DFT results

Compound	Space group	Case	Method	Electron affinity (EA) [eV]
monoclinic Ca2RhNbO6	P21/c, #14	(10-1) surface, top layer 2 O, then O, from the bulk band edges	DFT-HSE06	3.15